Calculated properties

Within LAK on r2SCAN geometries, a Ga atom (neighbours O at 1.80, 1.82, 1.86 and 1.88 Å; nearest metal Ga at 2.75 Å; 4.09 Å from the defect) at interstitial H (charge 0; as H on metal; nearest metals Zn at 1.6 Å, Ga at 3.5 Å, Ga at 4.1 Å, Ga at 4.2 Å and In at 4.4 Å) in amorphous InGaZnO4 of low density (4.75 g/cm³) (remark: a learned potential made the glass; the isotropic part lacks core polarization; this form is never the stable one in HSE06) is found to have an isotropic hyperfine parameter for ⁶⁹Ga of -13.8 MHz, a principal ⁶⁹Ga hyperfine coupling constant of smallest magnitude of -6.1 MHz, a ⁶⁹Ga hyperfine tensor eigenvalue of second-largest magnitude of -17.2 MHz and a ⁶⁹Ga HFC tensor principal value of greatest magnitude of -18.1 MHz.

A Ga atom (neighbours O at 1.78, 1.79 and 1.94 Å; nearest metal Ga at 2.70 Å; 1.83 Å from the defect) with the most spin in its sphere at an O vacancy holding one H (charge 0; as H on metal; the missing O was bonded to 3 Ga; nearest metals Ga at 1.1 Å, Ga at 1.8 Å, Ga at 3.0 Å, Ga at 3.5 Å and Ga at 3.7 Å) in Ga2O3 in the amorphous phase was studied in HSE06 on r2SCAN geometries (remark: not checked against measurements; a learned potential made the glass; this method's Ga and In couplings were 30 to 70% too small in two measured radicals; the isotropic part lacks core polarization; this form is never the stable one in HSE06), where its isotropic hyperfine parameter for ⁶⁹Ga equals 1015 MHz, its principal ⁶⁹Ga hyperfine coupling constant of smallest magnitude equals 950 MHz, its ⁶⁹Ga hyperfine tensor eigenvalue of second-largest magnitude equals 958 MHz and its ⁶⁹Ga HFC tensor principal value of greatest magnitude equals 1138 MHz.

A Ga atom (neighbours O at 1.78, 1.82, 1.88 and 1.88 Å; nearest metal Ga at 2.98 Å; 4.59 Å from the defect) at an O vacancy (charge +1; the missing O was bonded to 2 Ga and 1 Zn; nearest metals Ga at 1.9 Å, Ga at 1.9 Å, Zn at 2.6 Å, Ga at 3.1 Å and Ga at 3.3 Å) in amorphous Ga-Zn oxide (Ga:Zn = 5:1) was studied in LAK on r2SCAN geometries (remark: not checked against measurements; a learned potential made the glass; the isotropic part lacks core polarization; this form is never the stable one in HSE06), where its isotropic hyperfine parameter for ⁶⁹Ga equals 54.9 MHz, its principal ⁶⁹Ga hyperfine coupling constant of smallest magnitude equals 50.9 MHz, its ⁶⁹Ga hyperfine tensor eigenvalue of second-largest magnitude equals 51.5 MHz and its ⁶⁹Ga HFC tensor principal value of greatest magnitude equals 62.2 MHz.